We ran MACE-MPA-0 (machine-learned potential) on Rb2NaTa3O9 [P-3m1] (remark: without LO-TO splitting) and found that its top zone-centre optical mode is 869 cm-1.
We ran HSE06 on GaAlB2P4 [Pm] (-2.4% biaxial strain in the (100) plane) (remark: without LO-TO splitting) and found that its top zone-centre optical mode is 770 cm-1.